{"formula": "lead rhenium fluoride (PbReF₆)", "sg": "R3̄, rhombohedral", "xc": "GGA-PBEsol", "max. atomic spin moment ms [μ_B]": 2.338}
{"formula": "A15 V3Ga", "sg": "Pm-3n", "case": "spins alternating (111) planes", "xc": "DFT-LDA", "remark": "doubtful", "max. atomic spin moment ms [μ_B]": 0.000}